{"formula": "pair of neutral Ar and Fe atoms in vacuum", "case": "lowest electronic state found", "xc": "scalar-relativistic r2SCAN", "HOMO energy at 1.8 Å [eV]": -3.81, "HOMO energy at 2 Å [eV]": -3.92, "HOMO energy at 2.2 Å [eV]": -3.83, "HOMO energy at 2.4 Å [eV]": -3.89, "HOMO energy at 2.6 Å [eV]": -3.99, "HOMO energy at 2.8 Å [eV]": -4.10}
{"formula": "hexagonal SiC (4H, P6₃mc) with 3.0×10²¹ Sb atoms/cm³ occupying 6.25% of the Si positions", "case": "periodic array of neutral dopants, site beside 4 C (quasi-cubic), at the undoped r2SCAN lattice, site symmetry 3m, no spin-orbit coupling", "xc": "HSE06 on r2SCAN geometries", "remark": "not checked against measurements; another form is close in energy, and other methods may prefer it", "cell volume times rms matrix element of the dopant potential between conduction states separated by 1.18 Å⁻¹ and lying 0.00 eV from the band edge [eV Å³]": 14}
{"formula": "low-density a-InGaZnO4 model with ρ = 5.53 g·cm⁻³", "case": "O atom (bonded to 2 In and 1 Ga; 3.38 Å from the defect) at an O vacancy holding one H (charge +1; as H on metal; the missing O was bonded to 3 In and 1 Zn; nearest metals In at 1.8 Å, In at 2.5 Å, In at 2.8 Å, In at 2.9 Å and Zn at 3.0 Å)", "xc": "r²SCAN", "remark": "such values missed their lab check; a learned potential made the glass", "¹⁷O C_Q [MHz]": 5.69, "quadrupole asymmetry parameter η": 0.23}
{"formula": "gas-phase reaction [ZnH(OH)]2 → 2 ZnH(OH)", "xc": "a collision-limit estimate on ωB97M(2)//PBE0-D3(BJ)", "remark": "not checked against measurements", "log10 of an upper bound on the high-pressure rate constant in s⁻¹ at 200 °C": 0.7, "log10 of an upper bound on the high-pressure rate constant in s⁻¹ at 300 °C": 3.6, "log10 of an upper bound on the high-pressure rate constant in s⁻¹ at 400 °C": 5.6}
{"formula": "trigonal silicon(IV) oxide", "sg": "P3121", "case": "α-quartz structure, in uniaxial strain normal to (10-10), lateral lattice held", "xc": "r²SCAN", "tensile Cauchy stress σ at a strain of 27% [GPa]": 43.3, "tensile Cauchy stress σ at a strain of 30% [GPa]": 47.4, "tensile Cauchy stress σ at a strain of 33% [GPa]": 51.0, "tensile Cauchy stress σ at a strain of 36% [GPa]": 53.9, "tensile Cauchy stress σ at a strain of 36.8% [GPa]": 54.2}
{"formula": "gas-phase dissociation AlBr3(SMe2)⁻ (in loosely held pieces) → AlBr2(SMe2) + Br⁻", "xc": "ωB97M-V//ωB97X-D3(BJ)", "remark": "not checked against measurements", "E_diss at 0 K [eV]": 2.46}
{"formula": "homonuclear pair of neutral helium atoms in isolation", "case": "lowest electronic state found, the interaction energy over the bare nuclei's repulsion", "xc": "scalar-relativistic r2SCAN", "remark": "this method missed its lab check on noble gases' repulsion below 80 eV", "interatomic screening function at 0.6 Å separation": 0.194, "interatomic screening function at 0.7 Å separation": 0.156, "interatomic screening function at 0.8 Å separation": 0.122, "interatomic screening function at 0.9 Å separation": 0.0932, "interatomic screening function at 1 Å separation": 0.0700, "interatomic screening function at 1.1 Å separation": 0.0518}
{"formula": "gas-phase reaction InH2(OiPr) → InH2 + OiPr", "xc": "a collision-limit estimate on ωB97M-V//PBE0-D3(BJ)", "remark": "not checked against measurements", "log10 of an upper bound on the high-pressure rate constant in s⁻¹ at 200 °C": -18.4, "log10 of an upper bound on the high-pressure rate constant in s⁻¹ at 300 °C": -12.0, "log10 of an upper bound on the high-pressure rate constant in s⁻¹ at 400 °C": -7.6}
{"formula": "a free-standing (110) film of 6 cation layers cut from tetragonal (P42/nmc) HfO2", "case": "indexed on a 3.6 × 3.6 × 5.2 Å cell, with 2 HF taken up on each face per 26 Å² cell", "xc": "r2SCAN+rVV10", "remark": "not checked against measurements; it may have no barrier to the lower form; only metastable", "mean bond distance from surface F to its 2 nearest-neighbor cations [Å]": 2.19, "average Bader charge of 2-fold coordinated surface F [e]": -0.77, "mean d(M–OH) for surface OH bonded to 2 cations [Å]": 2.15, "average Bader charge of surface OH bonded to 2 cations [e]": -0.64}
{"formula": "cubic carbon", "sg": "Fd-3m", "case": "point defect Zn_{i}, charge +2, no free-carrier scattering, 1e20 defects/cm³", "xc": "PBEsol (partly with r2SCAN force constants) + T-matrix and Boltzmann transport", "remark": "the same calculation in r2SCAN missed its lab check on dopants that give free carriers; may not be converged in the phonon mesh; from a small supercell, whose images affect the defect strongly", "κ_L (300 K, boundary MFP 20 nm) [W/m-K]": 54.9, "κ_L (300 K, boundary MFP 100 nm) [W/m-K]": 120, "κ_L (300 K, boundary MFP 1000 nm) [W/m-K]": 185}
{"formula": "beta-trisilicon tetranitride", "case": "H_{i}-Si_{N} complex, charge 0, on the N site with 3 Si at 1.73 to 1.74 Å, atom: N with 3 Si at 1.71 to 1.76 Å, 2.8 Å from the defect", "xc": "r2SCAN ΔSCF", "remark": "such values missed their lab check", "nitrogen 1s core-electron binding energy minus its value at the same site in the defect-free lattice [eV]": -0.28, "N 1s core-level shift with respect to the site-averaged pristine bulk value [eV]": -0.18, "initial-state contribution to the N 1s core-level shift relative to the same site in the perfect crystal [eV]": -0.17, "final-state term of the N 1s CLS (referenced to the equivalent site in the defect-free bulk) [eV]": -0.11}
{"formula": "dissociation of adsorbed Al(CH3)ClF into adsorbed Al(CH3)F and an adsorbed Cl atom on Al-terminated γ-TiAl(110)", "xc": "r2SCAN+rVV10//rev-vdW-DF2", "remark": "the same calculation in rev-vdW-DF2 missed its lab check; the slab's lower magnetic state isn't used", "barrier height from the adsorbed reactant to the transition state [eV]": 0.30, "transition-state energy relative to the gas-phase reactant [eV]": -1.72}
{"formula": "O-terminated TiN(111) (1 ML of O on the sites of the next N layer, with H on one third of the O atoms)", "case": "C atom (in C6H16N, which has no bond to the surface; bonded to 3 H and C; one of 3 alike) of reacted NEt3 (turned into C6H16N (with H from the slab, with no bond to the surface)), coverage 1.08 per nm²", "xc": "r2SCAN ΔSCF on r2SCAN+rVV10 geometries", "remark": "not checked against measurements; an idealized termination; other products may be lower", "initial-state part of the C 1s shift (relative to C bonded to 3 H and C in gaseous NEt3, after adding the adsorbate-free surface's work function) [eV]": 1.18}
{"formula": "cubic nickel disilicide", "sg": "Fm-3m", "case": "unsupported (111) film with a thickness of 3.11 nm, made, 30 atomic layers, both faces Si-terminated and cut 0.78 Å above the next Ni layer, 300 K, current along [10-1], by projection on atomic spheres", "xc": "r²SCAN", "fraction of the ballistic conductance carried by layer 13 from the top (Si) [%]": 1.8, "fraction of the ballistic conductance carried by layer 14 from the top (Ni) [%]": 6.2, "fraction of the ballistic conductance carried by layer 15 from the top (Si) [%]": 1.8}
{"formula": "gaseous WF2Cl4⁻", "case": "doublet, anion of: tetrachlorodifluorotungsten", "xc": "ωB97X-D3(BJ)", "zero-point energy [eV]": 0.261, "lowest harmonic vibrational frequency [cm⁻¹]": 85, "largest harmonic wavenumber [cm⁻¹]": 676}
{"formula": "amorphous multicomponent oxide with In, Ga and Zn cations in a mole ratio of 1:4:1", "case": "O vacancy (charge +1; the missing O was bonded to 3 Ga; nearest metals Ga at 1.8 Å, Ga at 2.4 Å, Ga at 2.8 Å, Ga at 2.9 Å and Ga at 3.1 Å)", "xc": "HSE06 on r2SCAN geometries", "remark": "not checked against measurements; a learned potential made the glass; this form is never the stable one in HSE06", "rms EPR linewidth ΔB_rms (whole pattern, In, Ga and H hyperfine structure) [mT]": 124.4, "rms width of the whole ESR spectrum from In, Ga and H hyperfine coupling with the dominant nucleus omitted [mT]": 7.8, "unpaired-spin participation ratio relative to the cell size (about 170 atoms)": 0.020}
{"formula": "cubic InCu4Y", "sg": "F-43m", "xc": "r²SCAN", "lattice parameter a [Å]": 7.178}
{"formula": "product complex for the gas-phase abstraction reaction TiCl4 + H → TiCl3 + HCl", "case": "doublet", "xc": "ωB97M-V//ωB97X-D3(BJ)", "remark": "not checked against measurements", "enthalpy relative to the separated reactants at 298 K [kJ/mol]": -120.2}
{"formula": "Sc_Al–O_N complex at the 180° domain wall lying in the (10-10) plane of wurtzite AlN", "case": "the zigzag inversion boundary IDB*, charge +1, defect at (0.333, 0.667, 0) and (-0.333, 0.333, 0) of the non-polar parent's cell, one defect per 185 Å² of wall, wall moving held flat", "xc": "r2SCAN on r2SCAN+rVV10 geometries", "remark": "not checked against measurements", "activation energy for motion of an equal area of pristine domain wall [eV]": 6.017}
{"formula": "wurtzite GaN", "sg": "P63mc", "case": "Pd on Ga's site", "xc": "r²SCAN", "palladium Bader net charge at a total defect charge of +2 [e]": 0.99, "palladium Bader net charge at a total defect charge of +1 [e]": 0.89, "palladium Bader net charge at a total defect charge of 0 [e]": 0.79, "palladium Bader net charge at a total defect charge of -1 [e]": 0.58, "palladium Bader net charge at a total defect charge of -2 [e]": 0.27}
{"formula": "pristine NiAl (110) facet", "case": "F atom (bonded to Al of the surface) of adsorbed atomic F, coverage 1.08 per nm²", "xc": "r2SCAN on r2SCAN+rVV10 geometries", "ground-state partial charge on F from Bader analysis [e]": -0.87, "Bader charge on core-ionised F, counting the hole's positive charge [e]": -0.07, "ΔN_Bader of the adsorbate (core-hole state minus ground state, overestimates charge transfer)": 0.21}
{"formula": "otherwise H-covered Ge(110)", "case": "reaction SiH3* + H* → SiH2* + H2(g) (elimination from an adsorbed fragment; the group's H leaves with the other site's H) at two bonded surface atoms (Ge-SiH3 and Ge-H), 1.36 nm² cell", "xc": "HSE06-D3(BJ)//r2SCAN+rVV10", "remark": "not checked against measurements", "energy barrier [eV]": 2.23}
{"formula": "Mo((CH3)3CN)2(N(CH3)2)N adsorbed on Mo/N-terminated β-Mo2N(001)", "xc": "rev-vdW-DF2", "remark": "this method missed its lab check; the program warned about an electronic state", "formation energy (reference phases: Mo(s), CH4(g), NH3(g), H2(g)) [eV]": 3.85}
{"formula": "cubic gallium monoarsenide", "sg": "F-43m", "case": "under a constant hydrostatic tension of 2 GPa, in tension along [111], other stresses relaxed, stress and strain counted from the hydrostatic state", "xc": "r²SCAN", "enthalpy change ΔH at a tensile strain of 13.8% [meV per atom]": 136.8, "enthalpy change ΔH at a tensile strain of 15% [meV per atom]": 156.1, "enthalpy change ΔH at a tensile strain of 17.5% [meV per atom]": 193.0}
{"formula": "the gas-phase dissociative ionization e⁻ + Pt(OAc) → Pt⁺ + OAc + 2 e⁻", "xc": "r2SCAN-D4//ωB97X-D3(BJ)", "remark": "not checked against measurements; includes a large, rough spin-orbit shift", "E_th (thermochemical, 0 K) [eV]": 12.10}
{"formula": "wurtzite AlN with 16.7% Ca and 16.7% Si on the cation sublattice", "case": "stress-free, one quasi-random Al32Ca8Si8N48 cell", "xc": "r2SCAN+rVV10", "mean in-plane Born effective charge of Al (plane normal to c) [e]": 2.59, "mean Z*_33 of Al (3 ∥ c) [e]": 2.70, "mean in-plane Born effective charge of Ca (plane normal to c) [e]": 2.19, "mean Z*_33 of Ca (3 ∥ c) [e]": 2.21, "mean in-plane Born effective charge of Si (plane normal to c) [e]": 3.10, "mean Z*_33 of Si (3 ∥ c) [e]": 3.16}
{"formula": "clean Mo(110) surface", "case": "reaction MoO2Cl2 → MoO2Cl2* (between the inhibitors) at a full inhibitor layer of pivalic acid (bound by tBuCOOH → C5H9O* + O* + ½ H2; 2.6 per nm²), 1.54 nm² cell", "xc": "optB88-vdW//r2SCAN+rVV10", "remark": "not checked against measurements; the inhibitors move aside, over an unknown barrier; the top may be a constrained point on the way into the layer", "apparent activation energy relative to the separated reactants [eV]": -0.14, "barrier height measured from the adsorbed state [eV]": 0.39}
{"formula": "cubic diindium trioxide", "case": "point defect Ni_{In}, charge 0, spin 1/2, on the In site with 6 O at a mean 2.18 Å, about Ci symmetry, nucleus: In with 6 O at 2.12 to 2.24 Å, 3.79 Å from the atom with the most spin, mean of 2 alike", "xc": "DD-PBE0 on HSE06 geometries", "indium-115 quadrupole coupling constant eQV_zz/h [MHz]": -136, "Voronoi spin population of the atom [electrons]": 0.001}
{"formula": "hydrogenated amorphous silicon-carbon alloy (a-SiC:H) with 42 at.% H (model composition Si40C44H60)", "case": "reaction Si-Si + H2O → Si-OH + H-Si of one molecule with one Si-Si bond, at one 2.39 Å bond picked for a low transition state, with the attacked Si bonded to 2 C and 2 Si, and the leaving Si to 1 H, 2 C and 1 Si at angles of 98°, 116° and 116° to the bond", "xc": "rev-vdW-DF2 on r2SCAN+rVV10 geometries", "remark": "not checked against measurements; the glass is a bond-switching model", "energy of the molecular precursor state relative to the gas-phase molecule plus the empty glass [eV]": -0.05}
{"formula": "entrance-channel complex of the gas-phase MoO2Br2 + SiH3OH → MoO2(OSiH3)Br + HBr reaction", "case": "singlet; second reactant: a molecular model of a lone silanol, in its smallest model; surface modeled: silica", "xc": "PW6B95-D3(BJ)//ωB97X-D3(BJ)", "remark": "not checked against measurements", "enthalpy relative to the separated reactants at 298 K [kJ/mol]": -30.7}
{"formula": "(334)/[1-10] symmetric tilt GB of β-Sn", "xc": "r²SCAN", "remark": "r2SCAN puts another bulk phase lower; a lower structure may exist; the boundary is a wide layer", "shortest Sn-Sn distance [Å]": 2.91}
{"formula": "gas-phase ion-pair formation e⁻ + BMe2(OMe) → BMe(OMe)⁺ + CH3⁻ + e⁻", "xc": "PBE0-D3(BJ)//ωB97X-D3(BJ)", "remark": "not checked against measurements", "E_th (thermochemical, 0 K) [eV]": 10.11}